Simulation summary

HSE06 gives V_O–H complex near the a-SiO2/a-InGaZnO4 interface, model 2 (6.6 Å into the a-InGaZnO4 from interface 1) (remark: one site in one model; one charge is only metastable; the glass itself may hold the carrier; the passivant doesn't stay bonded at the defect; the defect moves or rebonds away from this site; an unsure charge correction; its depth differs with its charge; this method missed its lab check) a thermodynamic charge-state transition energy (+3/+1) measured from the valence band top of amorphous InGaZnO4 of 3.50 eV.
r2SCAN gives N substituting for O, with F added, near the a-Al2O3/a-InGaZnO4 interface (2.5 Å into the a-InGaZnO4 from interface 1) (remark: one site in one model; a metastable level in HSE06; the glass itself may hold the carrier; includes a wider rearrangement of the stack; an unsure charge correction; the same calculation in HSE06 missed its lab check) a thermodynamic charge-state transition energy (-1/-2) measured from the valence band top of amorphous InGaZnO4 of 0.86 eV.
TASK gives oxygen interstitial near the heterointerface of an amorphous HfO2 film on amorphous InGaZnO4 (0.7 Å into amorphous InGaZnO4 from interface 1, bonded to 1 In + 1 O at charge +1 and to 1 Ga + 1 In + 1 Zn at charge -2) (remark: one site in one model; a metastable level in HSE06; includes a wider rearrangement of the stack; the defect moves or rebonds away from this site; not converged with the cell's size; its depth differs with its charge; the same calculation in HSE06 missed its lab check) a thermodynamic charge-state transition energy (-1/-2) measured from the valence band top of amorphous InGaZnO4 of 1.31 eV.